Q: What does DFT-r2SCAN give for Mg3Zn2Ga in Cmmm?
A: The real part of the dielectric function at 633 nm is -24 and the ε$_{2}$ at 633 nm is 9.5.

Q: What does DFT-r2SCAN give for Sc$_{4}$Ni$_{2}$Ru in #166?
A: The Ru quadrupolar coupling constant C$_{Q}$ (absolute value) is 7.22 MHz and the position of the highest-frequency peak in the ruthenium NQR spectrum is 2.17 MHz.

Task: estimate the r2SCAN+rVV10 result for SrSnOSe in #62.
Answer: elastic constant C$_{11}$ 71.2 GPa, elastic constant C$_{12}$ 40.4 GPa, elastic constant C$_{13}$ 27.6 GPa, elastic constant C$_{22}$ 76.2 GPa, elastic constant C$_{23}$ 26.3 GPa and elastic constant C$_{33}$ 22.3 GPa

Q: What does DFT-r2SCAN give for NbPt$_{7}$ in #12?
A: The real part of the dielectric function at 633 nm is -11 and the ε$_{2}$ at 633 nm is 38.

Q: What does r2SCAN+rVV10 give for rhombohedral potassium yttrium uranium selenide K₄Y₃USe₈ in R3̄m?
A: The mean K Bader volume is 21.2 Å3, the mean Y Bader volume is 15.5 Å3, the mean U Bader volume is 22.4 Å3 and the mean Se Bader volume is 38.8 Å3.

Task: estimate the DFT-r2SCAN result for BaIr2In8 in C2/m.
Answer: absorption cross section per unit volume of a small sphere in water from 400 to 700 nm 14 μm²/μm³ and absorption cross section per unit volume of a small sphere in water from 700 to 1350 nm 4.4 μm²/μm³

Task: estimate the DFT-r2SCAN result for Rh$_{6}$B$_{2}$P in #12.
Answer: L* 79, redness (a*) 1, CIE 1976 b* coordinate 10 and chroma C* 10

Task: estimate the DFT-r2SCAN result for Sc$_{3}$Ru$_{3}$As$_{2}$P in #189.
Answer: shortest Ru–P distance 2.41 Å, shortest Ru–As distance 2.61 Å and shortest Sc–P distance 2.69 Å

Q: What does DFT-r2SCAN give for Sn-119 Moessbauer spectrometry of Sc$_{5}$Sn$_{2}$Bi$_{2}$ in #64?
A: The δ(Sn) relative to CaSnO$_{3}$ or SnO$_{2}$ is 1.79 mm/s, the ΔE$_{Q}$(Sn) is -0.77 mm/s, the V$_{zz}$(Sn) is 9.32 ×10²¹ V/m² and the tin electric field gradient (EFG) asymmetry parameter is 0.10.

Q: What does DFT-r2SCAN give for Ag$_{5}$Ge$_{2}$O$_{6}$ in #162?
A: The reflectance dip wavelength is 580 nm and the reflectance at the dip is 16 %.

Task: estimate the DFT-r2SCAN result for Nb$_{6}$Mo$_{5}$Ir in #71.
Answer: width of the energy range where the principal components of Re ε differ in sign 0.00 eV and interband ε$_{2}$ averaged over 800–2500 nm 51

Task: estimate the DFT-r2SCAN result for Ca$_{3}$Ag$_{2}$Sn$_{3}$ in #63.
Answer: PDOS(E$_{F}$) of calcium 3d orbitals per eV per atom of Ca 0.29, PDOS(E$_{F}$) of silver 4d orbitals per eV per atom of Ag 0.069, PDOS(E$_{F}$) of tin 5s orbitals per eV per atom of Sn 0.018 and PDOS(E$_{F}$) of tin 5p orbitals per eV per atom of Sn 0.57

Task: estimate the DFT-r2SCAN result for Na$_{3}$Mg(CO$_{3}$)$_{2}$Cl in #203.
Answer: band gap E$_{g}$ neglecting spin-orbit coupling (r2SCAN) 4.89 eV

Task: estimate the DFT-r2SCAN result for TbFeGe$_{2}$ in #11.
Answer: formation energy -0.49 eV per atom

Q: What does DFT-r2SCAN give for Ru-99 Moessbauer spectrometry of V$_{4}$RuIr$_{3}$ in #26?
A: The Ru Mössbauer isomer shift with respect to ruthenium metal is 0.01 mm/s, the Mössbauer quadrupole coupling of ruthenium is 0.15 mm/s, the V$_{zz}$(Ru) is 1.87 ×10²¹ V/m² and the ruthenium electric field gradient (EFG) asymmetry parameter is 0.29.

Q: What does DFT-r2SCAN give for CePtAl$_{4}$Ge$_{2}$ in #166?
A: The number of electrons in occupied 3p states per Al atom is 2.0, the E$_{F}$-referenced center of mass of the occupied Al 3p partial DOS is -4.08 eV, the number of electrons in occupied 4s states per Ge atom is 1.3, the E$_{F}$-referenced center of mass of the occupied Ge 4s partial DOS is -8.77 eV, the number of electrons in occupied 4p states per Ge atom is 3.1 and the E$_{F}$-referenced center of mass of the occupied Ge 4p partial DOS is -2.78 eV.